Relaxed structures from a DFT study of Ga on Mg's site next to interstitial H in MgO (Fm-3m)

They can include metastable forms, forms that only their symmetry keeps from distorting, and reference structures, such as a clean host or a free molecule. Many lattices were held, and may come from another functional. Learned potentials proposed many of the starting structures, and made any amorphous part.

A supercell with the defect (1 Ga, 1 H, 38 Mg and 39 O atoms), relaxed in r2SCAN:
79
Lattice="-6.3057 4.2038 -6.3057 4.2038 6.3057 -6.3057 6.3057 -4.2038 -6.3057" pbc="T T T"
Mg 2.09 4.217 -14.723
Mg 6.301 4.205 -14.686
O 4.197 4.258 -14.747
O 2.088 6.314 -14.721
O 4.107 2.37 -12.707
O 0.021 2.098 -12.606
Mg 6.258 2.052 -12.631
O 8.425 2.099 -12.604
Mg 2.11 2.17 -12.626
Mg 0.005 4.207 -12.604
O 6.313 4.218 -12.605
O 2.062 4.259 -12.608
Mg 4.194 4.291 -12.621
O -0.006 6.311 -12.605
Mg 2.083 6.304 -12.608
Mg -0.051 8.355 -12.608
H 4.892 0.688 -11.924
Mg 6.259 -0.025 -10.554
Mg 4.185 2.054 -10.559
O 0.014 0.006 -10.527
O 8.423 -0.004 -10.501
O -2.106 2.096 -10.513
Mg 0.015 2.096 -10.518
O 2.109 2.09 -10.522
O 6.287 2.08 -10.531
Mg 8.397 2.075 -10.533
Mg -2.098 4.201 -10.524
O -0.003 4.199 -10.494
Mg 2.121 4.208 -10.517
O 4.209 4.229 -10.511
Mg 6.286 4.188 -10.534
O -2.099 6.296 -10.492
Mg -0.004 6.299 -10.489
O 2.092 6.326 -10.508
Mg -2.1 8.417 -10.499
O -0.013 8.391 -10.509
Mg 2.109 -0.015 -10.44
O 4.109 -0.099 -10.242
Mg -2.104 2.047 -8.471
Mg -4.258 4.208 -8.466
O 2.154 4.2 -8.452
O 4.202 -2.147 -8.352
Mg 6.298 -2.089 -8.403
Mg -0.003 0.011 -8.415
O 2.066 0.001 -8.355
O 6.314 -0.004 -8.393
O -0.005 2.09 -8.429
Mg 2.128 2.095 -8.407
O 4.214 2.109 -8.394
Mg 6.286 2.079 -8.426
O -2.122 4.182 -8.383
Mg 0.07 4.185 -8.405
Mg 4.212 4.191 -8.436
O 6.311 4.202 -8.414
O -4.219 6.3 -8.423
O -0.013 6.291 -8.401
Mg 2.103 6.295 -8.388
Mg -2.118 6.374 -8.401
Mg 4.198 -0.013 -8.323
Ga -2.255 4.049 -6.463
O 0.266 4.103 -6.404
Mg 6.294 -4.192 -6.305
Mg 4.199 -2.126 -6.294
O -0.023 0.036 -6.3
Mg 2.107 -0.002 -6.293
O 4.222 -0.011 -6.281
O -2.125 2.131 -6.328
Mg 0.066 2.109 -6.321
O 2.158 2.063 -6.299
Mg 4.211 2.09 -6.298
O -4.173 4.184 -6.327
Mg 2.184 4.191 -6.314
O 4.224 4.209 -6.305
Mg -0.017 0.015 -4.204
O 2.104 0 -4.204
O -0.013 2.101 -4.212
Mg 2.103 2.115 -4.208
Mg -2.12 2.106 -4.129
O 0.006 0.003 -2.096

A supercell with the defect (1 Ga, 1 H, 38 Mg and 39 O atoms), relaxed in HSE06:
79
Lattice="-6.3057 4.2038 -6.3057 4.2038 6.3057 -6.3057 6.3057 -4.2038 -6.3057" pbc="T T T"
Mg 2.09 4.217 -14.723
Mg 6.301 4.205 -14.686
O 4.197 4.259 -14.747
O 2.088 6.314 -14.721
O 4.108 2.371 -12.707
O 0.022 2.098 -12.606
Mg 6.257 2.052 -12.631
O 8.426 2.1 -12.604
Mg 2.11 2.171 -12.626
Mg 0.005 4.207 -12.604
O 6.314 4.218 -12.605
O 2.062 4.26 -12.607
Mg 4.194 4.29 -12.621
O -0.006 6.311 -12.605
Mg 2.083 6.303 -12.608
Mg -0.052 8.353 -12.608
H 4.887 0.683 -11.928
Mg 6.258 -0.025 -10.555
Mg 4.184 2.053 -10.56
O 0.015 0.006 -10.528
O 8.423 -0.004 -10.5
O -2.106 2.097 -10.513
Mg 0.016 2.096 -10.518
O 2.109 2.091 -10.522
O 6.286 2.079 -10.532
Mg 8.397 2.075 -10.533
Mg -2.098 4.201 -10.524
O -0.004 4.199 -10.493
Mg 2.121 4.208 -10.516
O 4.209 4.23 -10.511
Mg 6.286 4.187 -10.535
O -2.098 6.296 -10.491
Mg -0.004 6.299 -10.489
O 2.092 6.327 -10.508
Mg -2.1 8.418 -10.499
O -0.013 8.391 -10.509
Mg 2.11 -0.015 -10.44
O 4.111 -0.098 -10.242
Mg -2.104 2.045 -8.473
Mg -4.26 4.208 -8.468
O 2.155 4.2 -8.452
O 4.202 -2.148 -8.351
Mg 6.298 -2.088 -8.403
Mg -0.003 0.011 -8.416
O 2.065 0.001 -8.354
O 6.315 -0.004 -8.392
O -0.006 2.09 -8.429
Mg 2.129 2.095 -8.407
O 4.214 2.109 -8.393
Mg 6.285 2.078 -8.427
O -2.123 4.181 -8.377
Mg 0.071 4.185 -8.404
Mg 4.212 4.191 -8.437
O 6.311 4.202 -8.414
O -4.219 6.299 -8.423
O -0.013 6.291 -8.401
Mg 2.103 6.295 -8.388
Mg -2.117 6.375 -8.401
Mg 4.199 -0.013 -8.324
Ga -2.261 4.044 -6.468
O 0.267 4.104 -6.403
Mg 6.294 -4.191 -6.305
Mg 4.199 -2.126 -6.294
O -0.024 0.036 -6.3
Mg 2.107 -0.002 -6.293
O 4.223 -0.011 -6.281
O -2.126 2.136 -6.329
Mg 0.067 2.109 -6.321
O 2.159 2.062 -6.298
Mg 4.211 2.09 -6.298
O -4.167 4.183 -6.328
Mg 2.184 4.191 -6.313
O 4.223 4.21 -6.305
Mg -0.017 0.015 -4.204
O 2.104 0 -4.204
O -0.013 2.101 -4.212
Mg 2.103 2.115 -4.208
Mg -2.12 2.106 -4.128
O 0.006 0.004 -2.096

A supercell with the defect (1 Ga, 1 H, 38 Mg and 39 O atoms), relaxed in PBEsol:
79
Lattice="-6.3057 4.2038 -6.3057 4.2038 6.3057 -6.3057 6.3057 -4.2038 -6.3057" pbc="T T T"
Mg 2.092 4.214 -14.722
Mg 6.301 4.205 -14.689
O 4.198 4.256 -14.746
O 2.089 6.312 -14.721
O 4.114 2.365 -12.701
O 0.02 2.098 -12.607
Mg 6.262 2.057 -12.632
O 8.423 2.099 -12.605
Mg 2.111 2.164 -12.625
Mg 0.005 4.206 -12.604
O 6.314 4.217 -12.606
O 2.064 4.256 -12.608
Mg 4.195 4.291 -12.621
O -0.006 6.309 -12.606
Mg 2.083 6.302 -12.609
Mg -0.049 8.356 -12.609
H 4.896 0.694 -11.918
Mg 6.263 -0.025 -10.55
Mg 4.184 2.059 -10.554
O 0.013 0.006 -10.528
O 8.422 -0.005 -10.501
O -2.105 2.096 -10.513
Mg 0.014 2.097 -10.518
O 2.107 2.091 -10.522
O 6.288 2.081 -10.53
Mg 8.398 2.076 -10.531
Mg -2.099 4.201 -10.524
O -0.004 4.199 -10.494
Mg 2.119 4.207 -10.517
O 4.209 4.227 -10.511
Mg 6.287 4.188 -10.533
O -2.099 6.296 -10.493
Mg -0.004 6.299 -10.491
O 2.092 6.325 -10.509
Mg -2.1 8.416 -10.499
O -0.012 8.393 -10.511
Mg 2.11 -0.013 -10.446
O 4.116 -0.092 -10.248
Mg -2.104 2.048 -8.469
Mg -4.257 4.207 -8.464
O 2.152 4.2 -8.45
O 4.202 -2.146 -8.355
Mg 6.297 -2.09 -8.404
Mg -0.003 0.011 -8.416
O 2.066 0.002 -8.357
O 6.315 -0.005 -8.394
O -0.007 2.092 -8.427
Mg 2.125 2.096 -8.407
O 4.213 2.109 -8.394
Mg 6.287 2.078 -8.425
O -2.123 4.182 -8.386
Mg 0.064 4.187 -8.403
Mg 4.212 4.192 -8.435
O 6.312 4.202 -8.413
O -4.218 6.298 -8.422
O -0.013 6.291 -8.403
Mg 2.102 6.294 -8.39
Mg -2.116 6.369 -8.4
Mg 4.198 -0.013 -8.323
Ga -2.255 4.05 -6.463
O 0.26 4.11 -6.397
Mg 6.293 -4.192 -6.306
Mg 4.199 -2.126 -6.294
O -0.024 0.036 -6.301
Mg 2.106 -0.002 -6.294
O 4.222 -0.012 -6.281
O -2.125 2.128 -6.328
Mg 0.061 2.11 -6.319
O 2.156 2.064 -6.299
Mg 4.211 2.09 -6.298
O -4.177 4.183 -6.328
Mg 2.184 4.191 -6.314
O 4.223 4.21 -6.305
Mg -0.017 0.014 -4.204
O 2.103 0 -4.204
O -0.012 2.1 -4.212
Mg 2.102 2.114 -4.208
Mg -2.118 2.107 -4.135
O 0.004 0.003 -2.096

A supercell with the defect (1 Ga, 1 H, 38 Mg and 39 O atoms), relaxed in RPBE:
79
Lattice="-6.3057 4.2038 -6.3057 4.2038 6.3057 -6.3057 6.3057 -4.2038 -6.3057" pbc="T T T"
Mg 2.091 4.212 -14.722
Mg 6.3 4.203 -14.692
O 4.196 4.255 -14.748
O 2.09 6.314 -14.718
O 4.104 2.356 -12.712
O 0.016 2.097 -12.608
Mg 6.261 2.056 -12.631
O 8.418 2.096 -12.605
Mg 2.103 2.161 -12.627
Mg 0.003 4.205 -12.607
O 6.31 4.212 -12.606
O 2.063 4.255 -12.61
Mg 4.194 4.287 -12.624
O -0.004 6.311 -12.608
Mg 2.085 6.302 -12.609
Mg -0.041 8.365 -12.609
H 4.933 0.73 -11.879
Mg 6.262 -0.024 -10.551
Mg 4.185 2.058 -10.554
O 0.009 0.005 -10.529
O 8.417 -0.005 -10.504
O -2.106 2.099 -10.512
Mg 0.011 2.096 -10.519
O 2.105 2.09 -10.522
O 6.293 2.086 -10.524
Mg 8.397 2.078 -10.528
Mg -2.1 4.201 -10.524
O -0.005 4.198 -10.497
Mg 2.119 4.205 -10.519
O 4.21 4.222 -10.513
Mg 6.289 4.188 -10.531
O -2.101 6.295 -10.496
Mg -0.004 6.299 -10.494
O 2.093 6.321 -10.51
Mg -2.102 8.414 -10.503
O -0.015 8.39 -10.512
Mg 2.103 -0.014 -10.448
O 4.106 -0.102 -10.255
Mg -2.102 2.056 -8.46
Mg -4.249 4.208 -8.456
O 2.152 4.199 -8.451
O 4.201 -2.148 -8.356
Mg 6.295 -2.092 -8.407
Mg -0.006 0.01 -8.417
O 2.065 0 -8.358
O 6.311 -0.005 -8.398
O -0.007 2.089 -8.429
Mg 2.123 2.095 -8.408
O 4.213 2.107 -8.398
Mg 6.289 2.081 -8.424
O -2.114 4.191 -8.381
Mg 0.062 4.187 -8.411
Mg 4.213 4.191 -8.434
O 6.314 4.205 -8.41
O -4.221 6.298 -8.425
O -0.013 6.291 -8.405
Mg 2.1 6.292 -8.391
Mg -2.117 6.367 -8.408
Mg 4.195 -0.015 -8.326
Ga -2.221 4.083 -6.43
O 0.252 4.101 -6.408
Mg 6.291 -4.194 -6.307
Mg 4.198 -2.127 -6.295
O -0.023 0.033 -6.3
Mg 2.105 -0.005 -6.294
O 4.22 -0.013 -6.283
O -2.116 2.133 -6.32
Mg 0.059 2.103 -6.321
O 2.155 2.063 -6.3
Mg 4.212 2.091 -6.3
O -4.172 4.191 -6.32
Mg 2.181 4.189 -6.316
O 4.224 4.21 -6.307
Mg -0.014 0.01 -4.202
O 2.104 -0.002 -4.203
O -0.013 2.098 -4.213
Mg 2.099 2.112 -4.21
Mg -2.119 2.1 -4.138
O 0.005 0.001 -2.095
